According to TASK, Li1 Mg1 Rb1 S2 (I-4m2) has a CBM effective mass of 0.47 mₑ.

According to r²SCAN+SOC, Al4As3Sb (P-4m2) (remark: doubtful) has a CBM effective mass of 0.25 mₑ.

At the r²SCAN+D3(BJ) level, Ga3 Se2 Te1 (Cm) shows a CBM effective mass of 0.31 mₑ.

According to HISS+SOC, Be3 Hg2 S6 Zn1 (P3m1) has a CBM effective mass of 0.37 mₑ.

At the r²SCAN+D3(BJ) level, Cs2 O6 Sn1 Te1 (R3) shows a CBM effective mass of 0.46 mₑ.

At the r²SCAN+SOC level, Na2 Pt1 S2 (Immm) (remark: doubtful) shows a CBM effective mass of 0.45 mₑ.

According to TASK, Al2 In1 N6 Sc3 (P-3m1) has a CBM effective mass of 0.50 mₑ.

At the SG4 level, Ge1 H3 K1 (P2_1/m) shows a CBM effective mass of 0.79 mₑ.